Calculated properties

compound, symmetry, functional, remark, ΔH_mix relative to SrO (Fm-3m) and SrS (Fm-3m) [meV/atom]
Sr4SO3, Pm-3m, LDA, doubtful: the cell and its end members may not have kept one structure, 244.3
Sr2SO, P4/mmm, PBEsol, doubtful: the cell and its end members may not have kept one structure, 240.1